Calculated properties

* wurtzite-type AlN with boron substituted on 8.33% and gadolinium on 8.33% of the cation sites, relaxed lattice parameters and positions (zero stress), one Al40B4Gd4N48 SQS, no configurational averaging: DFT-PBEsol (remark: not checked against measurements) lattice constant a 3.147 Å, lattice constant c 4.963 Å
* solid HfF4 (C2/c), etch reaction HfF4(s) + 2 pyridine(g) → HfF4(py)2(g) (py = pyridine): ωB97M-V//r²SCAN+rVV10 (remark: only r2SCAN+rVV10 has a lab check's verdict) overall reaction energy per atom removed 0.48 eV
* amorphous In-Ga-Zn oxide (In:Ga:Zn = 1:4:1), O atom (neighbours Ga at 1.82 Å (which has 4 O), Ga at 1.85 Å (3 O), Ga at 2.02 Å (5 O); 2.91 Å from the defect) at an O vacancy (charge +1; the missing O was bonded to 1 In and 2 Ga; nearest metals Ga at 1.7 Å, In at 2.2 Å, Ga at 2.7 Å, In at 3.4 Å and Ga at 3.4 Å): DFT-r2SCAN (remark: not checked against measurements; a learned potential made the glass; this form is never the stable one in HSE06) isotropic ¹⁷O hyperfine coupling -70.8 MHz, principal ¹⁷O hyperfine value (smallest in size) -63.3 MHz, principal ¹⁷O hyperfine value (middle in size) -63.9 MHz, principal ¹⁷O hyperfine value (largest in size) -85.2 MHz
* β-trisilicon tetranitride (P6_3/m), C_N-H_i associate, charge -1, spin 1/2, on the N site with 3 Si at a mean 1.74 Å, about Cs symmetry, nucleus: N with 3 Si at 1.71 to 1.74 Å, 1.74 Å from the atom with the most spin, mean of 2 alike, the lower in isotropic coupling's size of 2 such: DFT-HSE06 (remark: this charge is never the stable one) principal ¹⁴N hyperfine value (smallest in size) 12.4 MHz, principal ¹⁴N hyperfine value (middle in size) 12.5 MHz, principal ¹⁴N hyperfine value (largest in size) 15.8 MHz, core-polarization part of the isotropic ¹⁴N hyperfine coupling -0.54 MHz
* unpassivated GaAs(110) surface, etch step HF(g) → F (on 1 Ga) + H (on 1 As) (HF splitting its H-F bond, starting over Ga and As), 1.35 nm² surface cell: r²SCAN+rVV10 (remark: its k-points omit Γ, so the gap may be too wide) calculated gap of the thin slab with its surface states (before the step) 1.68 eV, calculated gap of the thin slab with its surface states (at the transition state) 1.68 eV, calculated gap of the thin slab with its surface states (with the products adsorbed) 1.66 eV
* gas-phase reaction Rh(allyl)(CO)3 → Rh(CO)3 + allyl: a collision-limit estimate on PBE0-D3(BJ) (remark: not checked against measurements) log10 of an upper bound on the high-pressure rate constant in s⁻¹ (200 °C) -4.0, log10 of an upper bound on the high-pressure rate constant in s⁻¹ (300 °C) 0.3, log10 of an upper bound on the high-pressure rate constant in s⁻¹ (400 °C) 3.2
* the (334)[1-10] symmetric tilt grain boundary in β-Sn: DFT-r2SCAN (remark: not checked against measurements; r2SCAN puts another bulk phase lower; a lower structure may exist; the boundary is a wide layer) work of separation to the crystal's plain, relaxed faces 0.72 J/m²
* gas-phase reaction NbOI3 → NbOI2 + I: CCSD(T)//PBE0-D3(BJ) (remark: not checked against measurements) bond dissociation enthalpy at 298 K 293.3 kJ/mol
* gaseous WCl5(SMe2): PBE0-D3(BJ) shortest W-Cl distance (centre to ligand) 2.263 Å, longest W-Cl distance (centre to ligand) 2.324 Å, W-S distance (centre to ligand) 2.607 Å, intrinsic atomic orbital charge on the central W 1.20 e, Bader charge on the central W 2.31 e
* amorphous ZrSiO4, reaction Si-O + H2O → Si-OH + H-O of one molecule with one Si-O bond, at one 1.67 Å bond picked as typical, with the attacked Si bonded to 4 O, and the leaving O to 1 Si and 2 Zr at angles of 126° and 129° to the bond, at the transition state: r²SCAN+rVV10 (remark: a learned potential made the glass; other bonds change too; the attacked bond doesn't fully break) imaginary wavenumber with the rest of the glass held still 1123 cm-1, distance from the attacked Si to the leaving O 1.73 Å, distance from the attacked Si to the molecule's O 2.00 Å, distance from the molecule's O to the transferred H 1.27 Å, distance from the leaving O to the transferred H 1.22 Å
* Cu (Fm-3m), Ti on Cu's site: PBEsol + defect scattering theory residual resistivity in the dilute limit 11.8 μΩ cm per at.%
* elementary step CH3C(C)CHC(C)C* + * → CH3C(C)CHCC* + C* on Ru(0001): optB88-vdW//rev-vdW-DF2 (remark: the same calculation in rev-vdW-DF2 missed its lab check) activation barrier from the adsorbed reactant 0.90 eV
* aqueous conversion of [In(C2H6O2)(H2O)5]³⁺ (octahedral, singlet, ligand bound by 1 alcohol OH, protonated at alcohol O and coordinated alcohol O) to [In(C2H6O2)(H2O)6]³⁺ (capped octahedral, singlet, ligand bound by 1 alcohol OH, protonated at alcohol O and coordinated alcohol O), balanced by liquid water; ligand, in any protonation state: ethylene glycol: ωB97M-V/SMD//B3LYP-D4 with 12 explicit outer waters and a learned potential's vibrations (remark: not checked against measurements; unsure by about 10 kJ/mol; a species may have a lower form) standard Gibbs energy change at 25 °C 17.0 kJ/mol
* In-Ga-O in the amorphous phase (In:Ga at. ratio 1:1), O atom (bonded to 2 In and 1 Ga; 1.55 Å from the defect) at interstitial H (charge -1; as a hydroxyl; nearest metals Ga at 2.4 Å, Ga at 2.4 Å, Ga at 2.6 Å, In at 2.9 Å and In at 3.1 Å): DFT-r2SCAN (remark: such values missed their lab check; a learned potential made the glass; it may ionize in a larger cell; metals trap two of the electrons, and in HSE06 such forms are almost never as stable as charge +1; includes a lasting rearrangement of the glass) quadrupole coupling C_Q of ¹⁷O 4.07 MHz, field-gradient asymmetry η 0.23
* amorphous In-Ga-Zn oxide (In:Ga:Zn = 10:1:1), O atom (bonded to 2 In and 1 Zn at 1.93 to 2.08 Å), defect-free, quenched sample 4: DFT-r2SCAN (remark: such values missed their lab check; a learned potential made the glass) quadrupole coupling C_Q of ¹⁷O 4.77 MHz, field-gradient asymmetry η 0.69
* (SiH3)2O⁺ → SiH2(OSiH3)⁺ + H (gas phase): ωB97M-V//ωB97X-D3(BJ) (remark: not checked against measurements) dissociation energy at 0 K 0.30 eV
* the gas-phase reaction Al(CH3CH(CH2)CH3)2(acac) → Al(CH3CH(CH2)CH3)(CH3CHCH2)(acac) + CH3, acac: acetylacetonate: rev-vdW-DF2//PBE0-D3(BJ) (remark: not checked against measurements) reaction enthalpy at 298 K 332.6 kJ/mol
* clean RuAl(110) slab, surface Al atom (bonded to 6 Ru and 4 Al, and to Si of the adsorbate; 0.1 Å below the adsorbate-free surface's top heavy atom) beside reacted SiMeCl3 (split into CH3Si (on Al and Ru) and 3 × Cl (on Al and Ru)), surface coverage 1.00 nm⁻²: r²SCAN ΔSCF on r²SCAN+rVV10 geometries (remark: its lab check passed, but had no case like this; its calibration, in a metal, may not carry over; other products may be lower) core-level Al 2p3/2 binding energy (from the Fermi level, calibrated to one measured line) 71.94 eV
* amorphous InGaZnO4, O atom (bonded to 3 In and 1 Ga; 3.07 Å from the defect) at an O vacancy (charge 0; the missing O was bonded to 1 In, 2 Ga and 1 Zn; nearest metals Ga at 1.5 Å, Ga at 1.7 Å, Zn at 2.2 Å, In at 2.4 Å and Ga at 3.5 Å): DFT-r2SCAN (remark: not checked against measurements; a learned potential made the glass; with the core hole its sign may differ) initial-state O 1s binding-energy shift (relative to its element's mean in the defect-free film) 0.26 eV, initial-state O 1s binding-energy shift (relative to the same atom without the defect) -0.08 eV
* gaseous SnH2(NH2), name: amidodihydridotin: ωB97X-D3(BJ) Sn-H distance (center to ligand) 1.721 Å, Sn-N distance 2.030 Å, H-Sn-H angle 110 degrees, H-Sn-N angle 104 degrees
* bixbyite In2O3 (Ia-3), N on O's site next to interstitial H, charge +1, spin 1/2, about C1 symmetry, nucleus: In with 5 O at 2.15 to 2.23 Å and 1 N at 2.19 Å, 2.19 Å from the atom with the most spin: r²SCAN on HSE06 geometries (remark: this charge is never the stable one; the isotropic part lacks core polarization) isotropic ¹¹⁵In hyperfine coupling a -168 MHz, axial ¹¹⁵In hyperfine coupling b (A∥ = a + 2b) -1.01 MHz
* one Al atom on free-standing monolayer 1H-TaS2 with O in place of one S of the upper face, where it lands from above: rev-vdW-DF2 Bader charge of Al 0.99 e, Hirshfeld moment of Al 0.00 μB, net spin moment 0 μB, shortest Al-O distance 1.92 Å, shortest Al-Ta distance 3.21 Å
* cobalt disilicide (CoSi2), (223) face, CaF2 type, unreconstructed, vicinal of (111), intact Si-Co-Si terrace layer, 2nd lowest-energy edge (PBEsol, midpoint μ), min. CN = 5 at Si, stoichiometric: LDA on rescaled PBEsol geometries (remark: not checked against measurements) work function 5.1 eV
* aqueous conversion of [Cu(NH2OH)2(H2O)4]²⁺ (octahedral, doublet, ligand bound by 1 O on N and 1 amine N, protonated at O on N and amine N) to [Cu(NH2OH)2(H2O)4]²⁺ (octahedral, doublet, ligand bound by 2 amine N, protonated at O on N ×2), ligand, in any protonation state: hydroxylamine: PBE0-D3(BJ)/SMD//B3LYP-D4 with no outer waters (remark: not checked against measurements) standard Gibbs energy change at 25 °C 1.9 kJ/mol
* alpha-aluminum(III) oxide, P_O, spin state with total moment 0 μB for defect charge +7 and 1 μB for defect charge +6: DD-r²SCAN (remark: it has rearranged away from the named sites; one charge is never the lowest (negative U); the same atoms are lower as another defect; an unsure charge correction) mass-weighted displacement ΔQ between the charge states (+7/+6) 2.32 amu^½ Å, largest displacement of an atom between the charge states (+7/+6) 0.26 Å
* rutile titanium(IV) oxide, V_O-H_i associate, charge +1, C2v symmetry, local vibrational mode: the 2nd highest of 2: HSE06 at r²SCAN's lattice (remark: the perfect host has unstable modes in r2SCAN; the H fills the vacancy) harmonic wavenumber (78-site cell, one k-point) 1010 cm-1
* MgCp2 adsorbed on α-cristobalite SiO2(101) with 4.9 Si-CH3 per nm², adsorbed as the whole molecule, 0.61 per square nanometre: r²SCAN+rVV10 deformation energy of the surface 0.05 eV, deformation energy of the adsorbate 0.00 eV, interaction energy of the deformed adsorbate and surface -0.56 eV, nonlocal dispersion term of the adsorption energy -0.39 eV
* free pair of neutral hydrogen and tellurium atoms, b = 0 trajectory on the lowest electronic state found, as a function of relative translational energy: scalar-relativistic ωB97M-V (remark: not checked against measurements) distance of closest approach (at 1 eV) 1.191 Å, distance of closest approach (at 3 eV) 1.122 Å, distance of closest approach (at 10 eV) 0.976 Å, distance of closest approach (at 30 eV) 0.781 Å, distance of closest approach (at 100 eV) 0.539 Å, distance of closest approach (at 300 eV) 0.3594 Å
* hydrogen-terminated Si0.5Ge0.5(100) (2×1 reconstruction, one hydrogen atom at each end of every dimer), band of the symmetric N-C stretch of CH3 bonded to N (mixed with the rock of CH3 bonded to N; 3 modes per cell) at the reacting site after the step Si-H* + Hf(NMe2)4 → Si-Hf(NMe2)3* + HNMe2, cell area 1.2 nm²: r²SCAN+rVV10 (remark: one random arrangement of the alloy; the product may have lower forms) mean length of the stretching bonds 1.450 Å, Cartesian force constant between the bond's two atoms (along the bond) 20.1 eV/Å², share of the named motion in the band 52 %
* Si–N bond cleavage in Si(OH)3-NHSiH3 (a silicon nitride cluster model) by HF2⁻ with NH4⁺ in aqueous solution, 3 additional explicit water molecules, 1 M preassociated etchant, associative pathway: PBE0-D3(BJ)/SMD//B3LYP-D4 (remark: this method missed its lab check; ωB97M-V's Si-N barriers are far below those from measured etch rates) Gibbs energy barrier at 25 °C (largest rise from the reactants or any minimum reached first) 52.5 kJ/mol, log10 of the Eyring rate per bond in s⁻¹ (25 °C, 1 mol/L of preassociated etchant) 3.6
* pristine NiSi(010) in the Pnma setting with b as the smallest lattice parameter, surface Ni atom (bonded to 3 Si, and to N of the adsorbate; level with the adsorbate-free surface's top heavy atom) beside reacted NO (split into N (on Ni and Si) and O (on Si)), surface coverage 0.89 nm⁻²: RPBE ΔSCF on r²SCAN+rVV10 geometries (remark: its lab check passed, but had no case like this; the thin slab distorts; the surface is metastable, as it has a lower form; other products may be lower) core-level Ni 2p3/2 binding-energy shift (relative to the substrate's own line) -1.07 eV
* the gas-phase dissociation IrCp(SMe2)⁺ → IrCp + Me2S⁺: ωB97M-V//ωB97X-D3(BJ) (remark: not checked against measurements) dissociation energy at 0 K 4.80 eV